First-principles data

formula & symmetry & case & method & result \\
\hline
Sc2TiInO & P4/mmm & - & PBEsol & density of states within about 0.4 eV of the Fermi energy 0.791 states/eV per atom; spin polarization ratio near the Fermi energy 1.38 %; maximum site-projected spin moment 0.105 μB \\
CdHgZnSe3 & Cm & (010) surface, 8.4 Å film & PET-OMat-S (machine-learned potential) & surface energy 0.20 J/m2 \\